Calculated properties

compound & case & method & remark & barrier for 10 Å migration out of its deepest site [eV] \\
\hline
an extra Ag atom in amorphous sp²-bonded BN & charge +1, mean over cells & r2SCAN meta-GGA & not checked against measurements; the glass is a bond-switching model & 1.57 \\
single W interstitial in bond-switching amorphous SiO2 of ordinary density & q = +1, cell-to-cell mean & HSE06 on r²SCAN geometries & not checked against measurements; the glass is a bond-switching model; a lower path may be missing; an electronic state is unsure & 2.29 \\
an extra Ni atom in borophosphosilicate glass with three B and two P to 14 Si & charge +1, mean over cells & r2SCAN meta-GGA & not checked against measurements; the glass is a bond-switching model & 1.69 \\
interstitial Zn in amorphous La2Si2O7 & q = +2, cell-to-cell mean & PBEsol on r²SCAN geometries & not checked against measurements; a learned potential made the glass; a lower path may be missing & 2.34 \\
interstitial Mg in amorphous WO3 & q = +2, cell-to-cell mean & PBEsol on r²SCAN geometries & not checked against measurements; a learned potential made the glass; a saddle is unconfirmed & 1.98 \\
one additional Rh atom in a low-density amorphous SiO2 network & q = +1, cell-to-cell mean & PBEsol on r²SCAN geometries & not checked against measurements; the glass is a bond-switching model & 0.72 \\
interstitial Nb in amorphous InGaZnO4 & q = +5, cell-to-cell mean & PBEsol on r²SCAN geometries & not checked against measurements; a learned potential made the glass; a saddle is unconfirmed; a lower path may be missing & 4.60 \\
interstitial Co in amorphous Si4O5N2 & q = 0, cell-to-cell mean & HSE06 on r²SCAN geometries & not checked against measurements; a learned potential made the glass; charge or spin leaves the guest in some cells; an electronic state is unsure; a lower path may be missing & 2.07 \\
extra Ta atom in organosilicate glass (SiCOH), CH2 bridge fraction 25% & q = +1, cell-to-cell mean & r²SCAN+rVV10 on r²SCAN geometries & not checked against measurements; the glass is a bond-switching model; charge or spin leaves the guest in some cells; an electronic state is unsure; a saddle is unconfirmed; a lower path may be missing & 4.93 \\
an extra In atom in amorphous WO3 & charge +3, mean over cells & HSE06 on r²SCAN geometries & not checked against measurements; a learned potential made the glass; may be too low, as a lower state was found & 2.64 \\
interstitial Mo in amorphous As2Se3 & q = +1, cell-to-cell mean & PBEsol on r²SCAN geometries & the same calculation in r2SCAN missed its lab check; a learned potential made the glass; a saddle is unconfirmed; the guest binds to a flaw of the glass in some cells; a lower path may be missing & 2.24 \\
an extra Ir atom in amorphous Zr2Al2O7 & charge +1, mean over cells & DD-PBE0 on r²SCAN geometries & not checked against measurements; a learned potential made the glass; a lower path may be missing & 3.94 \\
interstitial Zn in amorphous Zr2Al2O7 & q = +2, cell-to-cell mean & PBEsol on r²SCAN geometries & not checked against measurements; a learned potential made the glass; a lower path may be missing & 2.22 \\
extra nickel atom in amorphous SiOₓ where x = 1.5 & q = 0, cell-to-cell mean & r²SCAN+rVV10 on r²SCAN geometries & not checked against measurements; the glass is a bond-switching model & 1.82 \\
interstitial Ir in amorphous CaMgSi2O6 & q = 0, cell-to-cell mean & r²SCAN+rVV10 on r²SCAN geometries & not checked against measurements; a learned potential made the glass & 2.60 \\
single Mn impurity in OSG (SiCOH) with a CH3/Si ratio of 1 & q = +1, cell-to-cell mean & r2SCAN meta-GGA & not checked against measurements; the glass is a bond-switching model & 1.04 \\
extra W atom in organosilicate glass (SiCOH), CH2 bridge fraction 25% & q = +1, cell-to-cell mean & r2SCAN meta-GGA & not checked against measurements; the glass is a bond-switching model; a lower path may be missing; an electronic state is unsure; a saddle is unconfirmed & 4.24 \\
extra cobalt atom in amorphous SiOₓ where x = 1.75 & q = 0, cell-to-cell mean & r²SCAN+rVV10 on r²SCAN geometries & not checked against measurements; the glass is a bond-switching model & 1.59 \\
interstitial Mo in amorphous Hf2Si2O5N2 & q = 0, cell-to-cell mean & r²SCAN+rVV10 on r²SCAN geometries & not checked against measurements; a learned potential made the glass & 2.56 \\
interstitial Ru in amorphous SrTiO3 & q = +2, cell-to-cell mean & r2SCAN meta-GGA & not checked against measurements; a learned potential made the glass; a lower path may be missing & 3.02 \\
interstitial Ir in amorphous TiSi2O6 & q = 0, cell-to-cell mean & r2SCAN meta-GGA & not checked against measurements; a learned potential made the glass & 1.86 \\
an extra Ag atom in hydrogenated amorphous silicon carbide (SiC:H) with 42% H & charge +1, mean over cells & HSE06 on r²SCAN geometries & not checked against measurements; the glass is a bond-switching model & 0.82 \\
interstitial Al in amorphous As2Se3 & q = +1, cell-to-cell mean & r2SCAN meta-GGA & this method missed its lab check; a learned potential made the glass; the guest binds to a flaw of the glass in some cells & 1.83 \\
one Ir interstitial in phosphorus-doped silica glass with one P per eight Si & q = 0, cell-to-cell mean & r2SCAN meta-GGA & not checked against measurements; the glass is a bond-switching model; a lower path may be missing & 2.66 \\